Simulation summary

Within PBEsol on HSE06 geometries, Bi on Al's site in alpha-Al2O3 in R-3c (charge -1, spin 1/2, about C3 symmetry, nucleus: Al with 6 O at 1.91 to 1.93 Å, 3.12 Å from the atom with the most spin) (remark: the isotropic part lacks core polarization) is found to have a ²⁷Al isotropic hyperfine coupling constant of -4.44 MHz and a ²⁷Al anisotropic hyperfine constant b (A∥ = a + 2b) of 0.52 MHz. Within DD-PBE0 on HSE06 geometries, the calcium–hydrogen complex (Ca_Al–H_i) in aluminum nitride (AlN) (charge +1, spin 1/2, about C1 symmetry, nucleus: Al with 4 N at 1.86 to 1.90 Å, 1.9 Å from the atom with the most spin) (remark: the isotropic part lacks core polarization) is found to have a ²⁷Al isotropic hyperfine coupling constant of -28.0 MHz and a ²⁷Al anisotropic hyperfine constant b (A∥ = a + 2b) of 0.91 MHz.